DFT results

1. COOH adsorbed on Rh(211) precovered with 9.4 CO per nm², 1.07 nm² cell: rev-vdW-DF2 (remark: the layer rearranges into a higher form than its reference, and a lower one may exist) shortest bond from adsorbate O to surface Rh 2.09 Å, shortest bond from adsorbate C to surface Rh 2.02 Å, longest O-C bond length within the adsorbate 1.31 Å, O-H bond length within the adsorbate 1.00 Å